Relaxed structures from a DFT study of these cases:
- an O vacancy with added H near the interface of amorphous Al2O3 on ZnO(11-20)
- an O vacancy near the interface of amorphous Al2O3 on ZnO(11-20)

They can include metastable forms and reference structures, such as a clean host or a free molecule. Learned potentials proposed many of the starting structures, and made any amorphous part.

A periodic cell (Al50HO138Zn64, charge +3), relaxed in r2SCAN:
253
Lattice="11.2082 0 0 0 10.4233 0 0 0 24.4161" pbc="T T T"
Zn 7.531 2.696 0.235
O 3.904 7.162 0.523
O 9.678 1.772 0.555
O 7.552 4.622 0.64
Zn 3.808 5.16 0.605
O 7.553 10.064 0.584
Zn 9.547 10.237 0.589
O 3.774 2.097 0.831
Zn 1.849 2.619 0.755
O 1.842 4.621 0.765
Zn 1.972 7.931 0.793
Zn 7.616 7.965 0.836
O 1.985 9.834 0.782
Zn 3.731 0.089 0.941
O 9.448 7.309 0.863
Zn 9.285 5.281 0.993
O 6.727 2.103 2.169
Zn 10.348 2.542 2.235
Zn 6.638 5.206 2.21
Zn 4.812 7.81 2.248
Zn 6.722 0.15 2.292
O 4.729 4.659 2.268
O 6.665 7.2 2.347
O 4.877 9.804 2.329
O 10.384 9.796 2.331
Zn 1.034 10.422 2.337
O 1.039 1.985 2.372
Zn 4.88 2.693 2.378
O 10.409 4.538 2.388
O 1.115 7.192 2.447
Zn 10.48 7.843 2.441
Zn 1.04 5.238 2.488
Zn 7.627 2.645 3.821
Zn 9.489 0.011 3.944
O 3.919 1.98 3.944
O 9.486 1.986 3.921
O 7.595 4.614 3.893
Zn 3.892 5.239 3.945
O 3.91 7.216 3.914
Zn 7.631 7.824 3.916
O 7.625 9.808 3.878
Zn 3.914 10.419 3.945
Zn 2.04 2.584 3.955
O 2.042 4.562 4.013
Zn 9.467 5.19 4.006
O 9.494 7.172 4.021
Zn 2.052 7.854 4.022
O 2.039 9.822 3.97
Zn 6.721 0.016 5.494
O 6.733 1.993 5.5
Zn 4.859 2.61 5.545
Zn 10.456 2.595 5.509
Zn 6.707 5.198 5.522
O 6.703 7.175 5.539
Zn 4.846 7.815 5.533
O 1.114 1.973 5.6
O 4.837 4.588 5.566
O 10.454 4.574 5.605
Zn 1.118 5.194 5.62
O 1.122 7.175 5.644
Zn 10.467 7.807 5.591
O 4.864 9.79 5.557
O 10.45 9.783 5.56
Zn 1.107 10.421 5.574
Zn 7.696 2.612 7.081
Zn 7.678 7.813 7.055
O 7.678 9.784 7.121
Zn 3.925 10.414 7.148
O 3.948 1.969 7.187
O 9.556 1.962 7.178
Zn 2.078 2.583 7.187
O 2.079 4.559 7.232
O 7.675 4.588 7.157
Zn 3.941 5.201 7.195
Zn 9.545 5.195 7.218
O 3.966 7.18 7.207
Zn 2.105 7.803 7.21
O 2.063 9.777 7.191
Zn 9.547 10.409 7.174
O 9.541 7.183 7.266
Zn 6.713 0.053 8.669
Zn 10.527 2.603 8.735
O 6.781 2.009 8.753
Zn 4.903 2.619 8.76
O 4.889 4.594 8.847
Zn 6.757 5.188 8.765
O 6.779 7.175 8.769
Zn 4.903 7.811 8.802
Zn 10.622 7.762 8.777
O 10.492 9.733 8.809
O 4.888 9.781 8.769
Zn 1.151 10.409 8.795
O 1.178 1.964 8.869
O 10.495 4.579 8.862
Zn 1.183 5.142 8.856
O 1.228 7.128 8.888
Zn 8.062 8.002 9.853
Zn 7.742 2.602 10.322
O 7.737 9.828 10.264
Zn 9.624 0.002 10.413
O 4.052 1.967 10.416
O 9.61 1.964 10.399
Zn 2.183 2.561 10.449
O 7.677 4.597 10.417
Zn 2.189 7.767 10.449
O 2.089 9.728 10.388
Zn 3.937 10.413 10.351
O 2.131 4.55 10.489
Zn 9.579 5.092 10.51
Zn 4.006 5.163 10.491
O 4.071 7.149 10.495
O 9.621 7.116 10.511
H 7.238 7.356 11.817
Zn 10.735 2.371 11.912
O 4.941 9.758 11.942
Zn 6.786 10.347 11.92
O 6.838 1.958 12.028
Zn 10.583 7.814 12.034
O 1.375 1.826 12.145
Zn 4.884 2.526 12.107
O 10.581 4.372 12.098
Zn 6.837 4.959 12.14
Zn 1.23 5.098 12.149
O 10.529 9.786 12.084
Zn 1.28 10.288 12.106
O 4.927 4.557 12.225
O 1.234 7.142 12.21
Zn 4.777 7.813 12.187
O 6.851 7.007 12.634
O 7.998 9.409 13.111
O 2.675 9.384 13.207
O 8.203 4.186 13.266
O 3.75 1.612 13.409
O 9.342 1.567 13.406
Al 7.792 2.479 13.456
O 2.429 4.209 13.462
O 3.721 6.794 13.494
Al 2.232 7.753 13.591
Al 4.151 10.324 13.559
Al 9.547 10.135 13.66
Al 2.192 2.412 13.794
Al 9.956 4.367 13.817
Al 3.982 5.038 13.754
O 9.7 7.627 13.888
Al 7.906 7.851 13.914
O 0.477 2.873 14.313
O 0.106 5.433 14.408
O 5.529 9.908 14.493
O 11.052 0.118 14.572
O 6.804 1.957 14.797
Al 10.415 1.817 14.934
O 4.9 4.233 15.003
Al 10.92 7.004 15.032
O 1.131 8.059 14.989
O 9.512 3.475 15.291
Al 1.309 4.322 15.332
Al 6.812 0.216 15.372
O 8.6 10.248 15.437
O 7.521 7.227 15.485
O 2.415 0.26 15.666
O 2.474 2.893 15.714
Al 0.963 9.769 15.711
O 2.737 5.482 15.782
Al 6.111 3.148 15.946
O 4.943 7.662 16.32
O 6.934 4.749 16.382
Al 3.681 4.034 16.489
Al 6.155 6.347 16.562
O 10.253 6.65 16.603
O 10.265 1.601 16.685
Al 3.169 1.37 16.829
O 4.656 2.514 16.86
O 0.402 4.312 16.934
Al 8.646 7.266 16.874
Al 10.101 3.345 16.974
Al 3.454 6.716 17.009
O 6.377 10.367 17.053
Al 9.44 10.409 17.09
O 11.103 9.563 17.17
O 7.271 2.539 17.331
O 4.694 5.413 17.477
Al 5.042 9.07 17.616
O 1.761 6.818 17.761
O 8.752 8.762 17.776
O 3.923 10.401 17.833
Al 7.498 4.188 17.944
Al 0.241 5.893 18.006
O 7.301 6.731 17.983
O 9.249 4.374 18.18
Al 7.005 1.101 18.281
O 2.117 1.496 18.377
O 2.945 3.959 18.376
O 3.945 7.821 18.466
O 8.685 0.666 18.618
Al 11.122 8.955 18.86
Al 1.421 3.02 18.997
Al 4.535 4.468 19.02
Al 7.567 8.222 19.004
O 10.648 7.223 19.122
Al 2.831 0.095 19.199
O 6.278 4.082 19.236
Al 2.418 7.646 19.198
O 6.115 9.17 19.189
O 10.892 2.428 19.273
O 1.642 9.202 19.302
O 0.557 4.747 19.454
Al 10.024 3.95 19.809
Al 9.718 1.246 20.037
O 6.297 1.445 19.961
O 10.415 9.926 20.157
O 8.663 2.772 20.252
O 2.135 6.667 20.537
Al 5.685 10.27 20.529
Al 6.993 3.083 20.591
O 8.142 7.737 20.558
O 4.061 4.766 20.686
Al 9.776 6.953 20.693
O 3.89 10.295 20.668
O 1.878 3.043 20.767
Al 2.165 4.861 20.754
O 9.514 5.215 20.952
O 6.815 4.39 21.79
O 11.012 7.662 21.777
O 10.153 1.19 21.901
O 6.635 9.638 21.867
Al 10.875 9.931 21.941
O 1.374 0.182 21.991
Al 5.203 5.087 22.045
Al 1.664 1.989 22.148
O 5.411 6.845 22.131
Al 1.556 7.13 22.2
Al 7.068 7.772 22.168
O 1.744 5.288 22.41
Al 3.109 10.12 22.365
Al 8.632 4.941 22.572
O 2.895 8.284 22.562
O 3.294 1.582 22.704
O 8.47 6.791 22.801
O 8.739 3.252 23.025
Al 10.112 2.27 23.324
O 0.67 2.777 23.428
O 4.548 4.181 23.441
Al 4.546 7.923 23.424
O 10.144 9.254 23.433
O 6.112 1.582 23.606
O 10.25 5.293 23.639
Al 10.187 7.4 23.585
O 4.5 9.814 23.576
Al 6.341 10.168 23.621
Al 4.542 2.405 23.657
Al 0.785 5.099 23.832
O 6.354 8.23 23.833
O 0.818 7.005 23.95

A periodic cell (Al50HO138Zn64, charge +3), relaxed in r2SCAN:
253
Lattice="11.2082 0 0 0 10.4233 0 0 0 24.4161" pbc="T T T"
Zn 7.51 2.691 0.248
O 3.905 7.157 0.522
O 9.669 1.747 0.576
Zn 3.799 5.16 0.62
O 7.554 10.059 0.598
Zn 9.546 10.212 0.588
O 7.546 4.609 0.658
Zn 1.857 2.613 0.799
O 1.849 4.601 0.752
Zn 1.959 7.906 0.761
Zn 7.635 7.943 0.829
O 1.977 9.811 0.779
O 3.77 2.075 0.864
O 9.46 7.272 0.856
Zn 3.72 0.07 0.952
Zn 9.296 5.246 0.959
O 6.721 2.09 2.185
Zn 10.338 2.525 2.244
Zn 6.632 5.204 2.214
Zn 4.813 7.804 2.235
Zn 6.722 0.137 2.301
O 4.727 4.651 2.277
O 6.666 7.197 2.341
O 4.876 9.795 2.337
O 10.377 9.775 2.337
Zn 1.026 10.399 2.333
O 1.027 1.96 2.391
Zn 4.88 2.689 2.394
O 10.407 4.518 2.375
O 1.113 7.179 2.432
Zn 10.477 7.822 2.429
Zn 1.033 5.229 2.458
Zn 7.62 2.635 3.832
Zn 9.484 0 3.942
O 9.476 1.973 3.933
O 7.59 4.603 3.89
Zn 3.874 5.235 3.935
O 3.901 7.21 3.895
Zn 7.627 7.819 3.91
O 7.618 9.802 3.898
Zn 3.907 10.414 3.943
O 3.907 1.973 3.954
Zn 2.029 2.577 3.962
O 2.029 4.555 3.997
Zn 9.46 5.179 3.982
O 9.484 7.16 4.008
Zn 2.044 7.847 3.999
O 2.034 9.814 3.973
Zn 6.714 0.013 5.51
O 6.722 1.986 5.516
Zn 4.852 2.61 5.542
Zn 10.444 2.592 5.515
Zn 6.696 5.196 5.505
O 6.693 7.173 5.533
Zn 4.84 7.813 5.501
O 1.101 1.967 5.606
O 4.827 4.585 5.55
O 10.443 4.568 5.586
Zn 1.101 5.191 5.597
O 1.105 7.172 5.619
Zn 10.451 7.8 5.571
O 4.858 9.786 5.557
O 10.441 9.776 5.566
Zn 1.096 10.418 5.568
Zn 7.663 7.82 7.049
Zn 7.679 2.596 7.104
O 7.662 4.57 7.13
Zn 3.92 10.419 7.135
O 3.937 1.968 7.184
O 9.541 1.963 7.186
Zn 2.067 2.59 7.184
O 2.062 4.563 7.213
Zn 3.917 5.206 7.16
Zn 9.528 5.188 7.191
O 3.94 7.184 7.165
O 9.515 7.177 7.239
Zn 2.082 7.81 7.175
O 2.056 9.784 7.196
O 7.661 9.787 7.154
Zn 9.529 10.416 7.165
Zn 6.738 0.021 8.734
Zn 4.915 2.611 8.739
Zn 6.724 5.18 8.713
O 6.727 7.17 8.738
Zn 4.871 7.838 8.738
Zn 10.581 7.799 8.734
Zn 1.118 0.008 8.776
O 6.788 1.98 8.797
Zn 10.498 2.595 8.755
O 4.866 4.583 8.8
O 10.485 4.569 8.823
Zn 1.159 5.15 8.831
O 1.182 7.136 8.837
O 4.881 9.805 8.782
O 10.465 9.764 8.812
O 1.158 1.978 8.862
Zn 7.999 7.831 9.917
Zn 3.838 0.074 10.276
O 7.679 4.632 10.336
Zn 9.625 0.01 10.434
O 4.004 2.031 10.395
O 9.599 1.96 10.439
Zn 2.123 2.611 10.448
Zn 7.74 2.639 10.369
Zn 3.983 5.152 10.429
O 3.979 7.14 10.382
Zn 2.095 7.778 10.397
O 2.028 9.738 10.391
O 7.75 9.695 10.368
O 2.095 4.596 10.488
Zn 9.583 5.119 10.459
O 9.678 7.14 10.467
O 4.791 9.802 11.887
Zn 6.617 10.268 11.866
O 6.746 1.772 11.969
Zn 10.685 2.459 11.979
Zn 10.636 7.756 12.019
Zn 4.449 7.947 12.027
O 1.343 1.844 12.132
Zn 4.888 2.566 12.059
O 10.539 4.44 12.069
O 5.038 4.639 12.134
Zn 6.992 5.039 12.13
H 8.326 8.883 12.112
O 10.491 9.715 12.114
Zn 1.236 10.311 12.118
Zn 1.178 5.121 12.18
O 1.27 7.177 12.244
O 8.139 3.796 12.979
O 7.977 9.077 13.002
O 8.485 6.197 13.076
O 2.654 9.402 13.226
O 9.311 1.384 13.424
O 3.76 1.665 13.391
Al 7.734 2.216 13.386
O 2.492 4.243 13.38
O 3.765 6.837 13.447
Al 9.566 4.73 13.623
Al 4.05 5.073 13.613
Al 4.108 10.375 13.584
Al 2.254 7.766 13.656
Al 2.204 2.463 13.765
Al 9.689 9.981 13.823
Al 8.262 7.589 14.046
O 9.963 8.116 14.222
O 0.541 2.899 14.304
O 0.073 5.579 14.338
O 5.589 9.928 14.351
O 11.154 0.218 14.611
O 6.77 1.911 14.809
Al 10.4 1.925 14.824
O 4.942 4.264 14.893
O 9.494 3.665 15.099
O 1.306 8.118 15.137
Al 11.072 7.096 15.174
Al 1.24 4.382 15.27
Al 6.788 0.176 15.382
O 8.559 10.171 15.398
O 7.57 7.257 15.58
O 2.524 0.337 15.664
O 2.49 2.992 15.707
O 2.718 5.563 15.722
Al 1.048 9.868 15.753
Al 6.123 3.159 15.923
Al 3.743 4.149 16.278
O 4.945 7.695 16.346
O 6.883 4.775 16.412
O 10.098 1.737 16.566
Al 6.171 6.407 16.613
O 10.271 6.669 16.659
Al 10.014 3.506 16.79
Al 3.174 1.484 16.863
O 4.621 2.67 16.896
O 0.356 4.38 16.858
Al 3.414 6.761 17.007
Al 8.682 7.297 16.973
O 6.342 10.362 17.048
Al 9.43 0.071 17.06
O 11.108 9.686 17.173
O 7.21 2.524 17.31
O 4.605 5.411 17.467
Al 5.005 9.108 17.655
O 1.729 6.836 17.755
O 8.801 8.809 17.838
O 3.929 0.065 17.874
Al 7.449 4.15 17.953
Al 0.229 5.891 18.03
O 7.287 6.795 18.037
O 9.186 4.356 18.128
Al 6.971 1.099 18.295
O 2.115 1.587 18.384
O 3.89 7.878 18.457
O 8.661 0.698 18.604
O 2.798 4.14 18.781
Al 11.057 8.996 18.854
Al 4.507 4.486 19.048
Al 7.57 8.287 19.05
Al 1.33 3.035 19.102
O 10.638 7.252 19.13
Al 2.794 0.149 19.214
O 6.252 4.09 19.239
Al 2.363 7.673 19.198
O 6.099 9.214 19.206
O 1.599 9.246 19.288
O 10.857 2.374 19.351
O 0.397 4.72 19.409
Al 9.964 3.93 19.772
O 6.256 1.46 19.968
Al 9.674 1.239 20.078
O 10.364 9.924 20.189
O 8.608 2.764 20.251
O 2.147 6.631 20.502
Al 6.95 3.095 20.604
O 8.146 7.772 20.589
Al 5.645 10.294 20.559
Al 2.313 4.807 20.694
Al 9.77 6.94 20.694
O 3.85 10.318 20.687
O 1.806 3.025 20.846
O 4.173 4.747 20.768
O 9.446 5.209 20.916
O 6.839 4.391 21.814
O 11.017 7.619 21.777
O 10.112 1.171 21.948
O 6.614 9.651 21.878
O 1.343 0.175 22.034
Al 10.851 9.921 21.965
Al 5.25 5.089 22.123
Al 1.63 1.979 22.208
O 5.429 6.848 22.158
Al 1.572 7.073 22.177
Al 7.076 7.778 22.189
O 1.805 5.248 22.371
Al 3.08 10.108 22.389
O 2.892 8.265 22.548
Al 8.622 4.927 22.55
O 3.264 1.575 22.751
O 8.461 6.772 22.814
O 8.725 3.249 23.054
Al 10.088 2.264 23.354
Al 4.543 7.921 23.425
O 10.145 9.211 23.446
O 0.641 2.808 23.471
O 4.585 4.167 23.5
O 6.098 1.571 23.624
O 10.264 5.274 23.6
Al 10.21 7.349 23.576
O 4.486 9.804 23.584
Al 6.333 10.162 23.64
Al 4.529 2.393 23.688
Al 0.806 5.009 23.769
O 6.355 8.241 23.849
O 0.84 6.947 23.928

A periodic cell (Al50HO138Zn64, charge +3), relaxed in r2SCAN:
253
Lattice="11.2082 0 0 0 10.4233 0 0 0 24.4161" pbc="T T T"
Zn 7.54 2.732 0.251
O 9.679 1.812 0.538
O 3.911 7.199 0.516
O 7.561 4.652 0.646
Zn 3.826 5.202 0.6
O 7.569 10.092 0.608
Zn 9.56 10.27 0.582
O 1.859 4.656 0.711
O 1.998 9.877 0.734
O 3.793 2.143 0.849
Zn 1.872 2.67 0.763
O 9.468 7.329 0.846
Zn 1.973 7.963 0.757
Zn 7.635 7.984 0.848
Zn 3.739 0.135 0.975
Zn 9.303 5.304 0.967
O 6.733 2.123 2.174
Zn 10.35 2.562 2.234
Zn 6.647 5.23 2.218
Zn 4.819 7.833 2.248
Zn 1.045 0.015 2.311
Zn 6.73 0.172 2.319
O 1.043 2.003 2.348
O 4.735 4.686 2.259
O 6.671 7.224 2.348
O 4.883 9.828 2.342
O 10.393 9.82 2.32
Zn 4.893 2.724 2.404
O 10.418 4.557 2.364
Zn 1.046 5.266 2.445
O 1.124 7.219 2.409
Zn 10.485 7.865 2.433
Zn 7.628 2.654 3.838
Zn 9.494 0.018 3.943
O 3.911 1.992 3.944
O 9.486 1.994 3.911
O 7.592 4.623 3.892
Zn 3.881 5.251 3.938
O 3.905 7.228 3.897
Zn 7.63 7.83 3.934
O 2.034 9.835 3.949
O 7.628 9.815 3.891
Zn 3.91 0.008 3.965
Zn 2.03 2.595 3.951
O 2.03 4.575 3.979
Zn 9.467 5.195 3.987
O 9.492 7.177 3.992
Zn 2.046 7.864 4.001
Zn 6.715 0.012 5.51
O 6.72 1.988 5.499
Zn 10.441 2.588 5.522
Zn 6.692 5.197 5.521
O 6.694 7.175 5.545
Zn 4.839 7.814 5.522
O 1.103 1.969 5.583
Zn 4.846 2.607 5.558
O 4.819 4.586 5.553
O 10.438 4.566 5.586
Zn 1.1 5.189 5.598
O 1.107 7.171 5.603
Zn 10.449 7.8 5.579
O 4.853 9.79 5.571
O 10.443 9.778 5.557
Zn 1.099 10.417 5.567
Zn 7.671 2.584 7.104
O 7.643 4.561 7.146
Zn 7.65 7.795 7.094
O 7.658 9.766 7.129
O 9.533 1.943 7.176
O 3.927 1.952 7.187
Zn 2.054 2.571 7.186
O 2.047 4.546 7.213
Zn 3.907 5.188 7.182
Zn 9.516 5.168 7.203
O 3.937 7.168 7.172
O 9.51 7.157 7.223
Zn 2.075 7.791 7.18
O 2.052 9.767 7.186
Zn 3.917 10.4 7.173
Zn 9.529 10.391 7.177
Zn 6.701 5.138 8.749
Zn 10.556 7.765 8.743
Zn 6.714 10.422 8.705
O 6.754 1.96 8.765
Zn 4.882 2.582 8.769
Zn 10.481 2.551 8.769
O 10.459 4.527 8.832
O 4.829 4.557 8.833
Zn 1.133 5.115 8.84
O 1.166 7.102 8.82
O 6.723 7.13 8.777
Zn 4.864 7.796 8.765
O 10.481 9.735 8.808
O 4.862 9.768 8.82
Zn 1.136 10.393 8.794
O 1.15 1.945 8.855
Zn 7.969 7.814 10.003
O 7.736 9.689 10.259
Zn 3.9 0.008 10.389
O 9.576 1.908 10.437
O 3.988 1.973 10.426
Zn 7.702 2.547 10.364
O 7.634 4.542 10.372
O 3.951 7.102 10.399
O 9.656 7.07 10.439
Zn 2.054 7.729 10.4
O 2.067 9.696 10.399
Zn 9.597 10.367 10.438
Zn 2.109 2.565 10.45
O 2.042 4.553 10.511
Zn 3.941 5.107 10.479
Zn 9.533 5.061 10.467
O 6.732 1.669 11.948
Zn 6.783 10.088 11.896
Zn 10.647 2.378 12.002
Zn 10.502 7.742 12.029
Zn 4.424 7.911 12.038
O 1.325 1.791 12.126
Zn 4.883 2.473 12.097
O 10.433 4.351 12.101
Zn 6.915 4.98 12.145
O 10.479 9.703 12.102
O 4.885 9.75 12.052
Zn 1.198 10.257 12.093
O 4.963 4.56 12.179
Zn 1.082 5.062 12.192
O 1.163 7.13 12.202
O 8.42 6.167 13.035
O 7.966 3.765 13.146
O 7.902 9.199 13.213
O 2.614 9.345 13.216
O 9.281 1.366 13.44
O 3.736 1.572 13.439
Al 7.671 2.123 13.382
O 2.414 4.172 13.401
O 3.652 6.759 13.395
Al 9.459 4.673 13.643
Al 2.16 7.708 13.584
Al 2.171 2.39 13.745
Al 3.971 5.005 13.675
Al 4.058 10.284 13.695
Al 9.583 9.93 13.79
Al 8.191 7.62 13.94
O 9.926 8.053 14.176
O 0.511 2.809 14.311
O 0.035 5.507 14.331
O 11.099 0.137 14.621
O 5.334 9.67 14.739
O 6.666 1.734 14.774
Al 10.369 1.849 14.85
O 4.873 4.185 14.941
O 9.494 3.618 15.131
Al 11.016 7.035 15.126
O 1.272 8.034 15.115
Al 1.214 4.301 15.229
H 5.028 8.15 15.288
Al 6.779 0.028 15.4
O 7.55 7.234 15.519
O 8.568 10.187 15.512
O 2.453 2.867 15.718
O 2.68 5.441 15.68
Al 1.018 9.789 15.741
O 2.55 0.168 15.76
O 4.869 7.313 15.82
Al 6.078 3.071 15.867
O 6.92 4.684 16.347
Al 3.653 4.035 16.411
Al 6.19 6.277 16.503
O 10.157 1.714 16.616
O 10.254 6.671 16.655
Al 10.045 3.479 16.798
Al 3.382 6.693 16.801
Al 3.128 1.445 16.869
O 4.643 2.562 16.867
O 0.38 4.363 16.88
Al 8.65 7.335 16.911
Al 9.46 0.053 17.097
O 6.381 10.313 17.129
O 11.121 9.639 17.195
O 7.248 2.471 17.257
O 4.658 5.472 17.421
O 1.796 6.814 17.715
Al 7.485 4.092 17.894
O 8.772 8.797 17.853
Al 5.038 9.36 17.866
Al 0.255 5.927 17.992
O 7.211 6.825 17.953
O 3.98 0.25 18.065
O 9.218 4.367 18.126
O 3.956 7.97 18.078
Al 7.03 1.124 18.321
O 1.996 1.534 18.36
O 2.925 3.987 18.355
O 8.701 0.703 18.642
Al 4.535 4.474 18.946
Al 11.151 9.001 18.874
Al 1.382 3.074 18.99
Al 7.538 8.258 19.027
O 10.698 7.266 19.123
Al 2.511 7.708 19.07
O 6.274 4.075 19.179
Al 2.76 0.248 19.322
O 1.703 9.24 19.268
O 6.079 9.205 19.334
O 10.902 2.459 19.376
O 0.558 4.787 19.418
Al 10.002 3.979 19.771
O 6.305 1.489 19.988
Al 9.72 1.284 20.07
O 8.639 2.815 20.227
O 10.455 9.974 20.167
O 2.262 6.748 20.451
Al 6.984 3.142 20.588
O 4.108 4.812 20.626
O 8.148 7.774 20.561
Al 5.678 10.366 20.643
O 1.94 3.093 20.737
Al 2.224 4.921 20.676
Al 9.794 6.998 20.675
O 3.88 10.373 20.748
O 9.515 5.259 20.91
O 11.043 7.703 21.745
O 6.82 4.465 21.755
O 10.109 1.206 21.925
O 6.676 9.701 21.919
O 1.376 0.263 21.967
Al 5.208 5.147 22.018
Al 10.883 9.976 21.95
Al 1.677 2.076 22.137
O 5.414 6.907 22.116
Al 1.589 7.18 22.139
Al 7.085 7.819 22.186
O 1.75 5.349 22.315
Al 3.091 10.18 22.435
Al 8.648 4.99 22.542
O 2.9 8.341 22.563
O 3.277 1.643 22.752
O 8.488 6.831 22.791
O 8.726 3.304 23.004
Al 10.099 2.325 23.312
O 0.652 2.88 23.382
O 4.555 4.231 23.413
Al 4.556 7.97 23.43
O 10.179 9.274 23.437
O 6.117 1.624 23.614
O 10.266 5.332 23.599
Al 10.222 7.418 23.576
O 4.513 9.858 23.599
Al 4.553 2.459 23.675
Al 6.355 10.207 23.664
Al 0.807 5.101 23.754
O 6.363 8.258 23.849
O 0.849 7.02 23.904
